Crystal & System & Theory & d(Ge–Cl) of the new bond in the product [angstrom] \\
\hline
Ge(100)-(2×1) with two H per dimer, one on each dimer atom & reaction Ge-H* + MoO2Cl2 → Ge-Cl* + MoHO2Cl, simulation cell cross-section 1.28 nm² & r2SCAN+rVV10 & 2.19 \\